Calculated properties

[r2SCAN+rVV10] Cr on Se's site in free-standing monolayer 2H-WSe2 (remark: not checked against measurements): formation energy when neutral (from bcc Cr and solid Se) = 3.94 eV
[r2SCAN+rVV10] Re_Mo with adjacent adsorbed H in monolayer 2H-MoSe2 without substrate (remark: the same atoms are lower as another defect; not checked against measurements): formation energy when neutral (from hcp Re, H2 gas and bcc Mo) = 2.91 eV
[rev-vdW-DF2] adatom of S on free-standing monolayer WS2 (2H) under 2% biaxial compression (remark: not checked against measurements): q = 0 formation energy w.r.t. α-S = 1.20 eV, E^f(q = 0) at the W-rich limit = 2.43 eV, E^f(q = 0) at the S-rich limit = 1.20 eV
[r2SCAN+rVV10] interstitial O inside the layer in free-standing monolayer 2H-MoS2 (remark: the same atoms are lower as another defect; not checked against measurements): defect formation energy in the neutral charge state, with the chemical potential set by O2 gas = 1.05 eV